Within DFT (PBEsol), a Lu dopant on a La site (Lu$_{\mathrm{La}}$) in InAuLaSr (#216) (site fraction 1/8) is found to have a density of states within about 0.4 eV of the Fermi energy of 0.652 states/eV per atom.
Zr substituting for Ti in TiCo2Ga (Fm-3m) (1 in 8) was studied in DFT (PBEsol), where its density of states within about 0.4 eV of the Fermi energy equals 0.579 states/eV per atom, its DOS spin polarization near E$_{F}$ equals 38.19 %, its total spin magnetic moment of the cell equals 7.899 μ_B and its highest spin moment of any atom equals 0.587 μ_B.